Al₃PtHf₃Ge₂ [P31m], neutral Pt-on-Hf antisite defect, cell size N_atoms = 27 | SG4 | electronic DOS in a window of about ±0.4 eV centered on the Fermi energy: 0.504 states/eV per atom
Ga₆P₃As₂Sb [Pm], neutral Ga-site vacancy (site 1 of 6), cell size N_atoms = 24 | PBEsol+D3 (remark: doubtful: the moment doesn't fit the electron count, so bands are partly filled on this k-mesh) | total spin moment per cell: 0.767 μB | largest on-site spin moment: 0.092 μB
Nb₄Ta₂CN₅ (100) surface [C2/m], 11.3 Å thick | PBEsol | electron work function: 3.69 eV
Ba₄SbTe₂Br [I4/mmm] | PBEsol | mean atomic volume: 41.1 Å3/atom
NiMoTi₂ [P4/mmm] | HSE06 | electronic DOS in a window of about ±0.4 eV centered on the Fermi energy: 0.633 states/eV per atom
Ti4PdCo [P2/m] | PBEsol (remark: doubtful: it relaxed to a cell whose proportions differ from the given one's by over 8%) | mean atomic volume: 14.7 Å3/atom
Ca2TiO4 [Fddd], neutral Ti-on-Ca antisite, 28-atom cell | HSE06 | calculated largest eigenvalue gap in the neighborhood of the Fermi level: 3.664 eV | calculated energy gap between occupied and unoccupied states: 1.454 eV | total spin moment per cell: 2 μB | largest on-site spin moment: 1.440 μB
FrNiBr3 [P63/mmc], neutral Ni-on-Br antisite, 30-atom cell | HSE06 | calculated energy gap between occupied and unoccupied states: 1.711 eV | total spin moment per cell: 11 μB | largest on-site spin moment: 1.647 μB
LiAuS2 [C2/m], (010) surface, 12.4 Å film | HSE06 | calculated energy gap: 1.10 eV
GaCu₂Ti₃ (110) surface [P4/mmm], 5.9 Å thick | HSE06 | electronic DOS in a window of about ±0.2 eV centered on the Fermi energy: 0.639 states/eV per atom
Rb2KYF6 [P21/c] | PBEsol | cell parameter a: 6.448 Å | lattice parameter b: 6.630 Å | lattice parameter c: 11.17 Å
Fe₂ScSr₃O₉ [P-3m1], Sr-site La (site 2 of 2), 1-in-9 replacement | GAM | electronic DOS in a window of about ±0.4 eV centered on the Fermi energy: 0.211 states/eV per atom | DOS spin polarization near EF: 29.43 % | total spin moment per cell: 22 μB | largest on-site spin moment: 3.183 μB
TaHf₂TiSe₈ [P2/m] | r²SCAN+D3(BJ) | cell parameter a: 6.303 Å | lattice parameter b: 3.638 Å | lattice parameter c: 12.35 Å | calculated density: 7.142 g/cm3 | average nearest-neighbour interatomic distance: 2.618 Å | interaxial angle β in the conventional cell: 90.07 °
β-beryllia, Be-site Se, 6.25% Se substitution | HSE06 | cell parameter a: 4.748 Å | lattice parameter c: 2.710 Å | average distance from the impurity site to the 4 nearest atoms: 2.116 Å | volumetric strain based on volume per atom: 7.690 %
Pt₃Pd₅Te₁₂ [Pm] | PBEsol | average distance from Pt to its 6 nearest neighbors: 2.665 Å | average distance from Pd to its 6 nearest neighbors: 2.676 Å
Al₂RhIr₃W₂ [I4mm] | PBEsol | mean atomic volume: 14.0 Å3/atom
In₅AlP₂As₃Sb [Pm] | PBEsol | B0: 58 GPa
Sc2TiZn6 [P6/mmm], (10-10) surface, 19.2 Å film | optB88-vdW | magnetic moment: 0.09 μB/atom
Mg₆SeS₅ [Pm] | r2SCAN | hole effective mass (harmonic mean over directions): 0.873 m_e | formation energy referenced to the R3m phases of MgSe and MgS: 4.769 meV/atom
CdV₂Cl₆ [C2/m], atomically thin sheet, 1 monolayer | r²SCAN+rVV10 (remark: not the ground state) | largest on-site spin moment: 2.622 μB
MoNb₂TaAs₄ [P1] | PET-MAD-S 1.6 (machine-learned potential) | mean atomic volume: 17.2 Å3/atom
V11Ru [Immm] | PET-MAD-S 1.6 (machine-learned potential) (remark: without LO-TO splitting) | maximum zone-center phonon frequency (no LO-TO splitting): 266 cm^-1
In₄PtSr [P2₁/m], neutral O at an interstitial site, 24-atom supercell, elemental reference states | PBEsol | formation enthalpy: -2.58 eV
Ca3Mg3In2 [P-62m], neutral In vacancy, 24-atom cell | r2SCAN | mean outward relaxation of the nearest neighbours around the defect: -0.024 Å | largest host-atom relaxation distance: 0.213 Å
VNb₃O₈ [Pm] | r2SCAN (remark: doubtful: the cell and its end members may not have kept one structure) | formation energy referenced to the Pnma phases of VO₂ and NbO₂: -77.95 meV/atom
In₂AuNi (10-10) surface [P-3m1], 14.4 Å thick | BEEF-vdW | electronic DOS in a window of about ±0.2 eV centered on the Fermi energy: 0.429 states/eV per atom
Ba6CaMg [I4/mmm], (100) surface, 12.7 Å film | MACE-MPA-0 (machine-learned potential) | surface energy per unit area: 0.26 J m⁻²
Cu₅Ni₂Pt (100) surface [I4/mmm], 3.6 Å thick | HISS | electronic DOS in a window of about ±0.2 eV centered on the Fermi energy: 0.197 states/eV per atom | DOS spin polarization near EF: 4.51 % | largest on-site spin moment: 0.973 μB
RhSn2 [I4/mcm], Zr substituting for Rh, 1 in 8 | WC | electronic DOS in a window of about ±0.4 eV centered on the Fermi energy: 0.440 states/eV per atom
AlZn₂AgTe₄ [I-42m], Al-site In, 1-in-4 replacement | LDA (remark: doubtful: it includes the strain energy of another functional's geometry) | energy of substitution: 0.45 eV
Ir₂TaScCa [I-4m2] | LDA (remark: doubtful: it includes the strain energy of another functional's geometry) | formation enthalpy: -0.59 eV per atom
S [P3221] | B3LYP | calculated energy gap: 3.42 eV [experimental value: S (orthorhombic, Fddd): band gap 2.6 eV]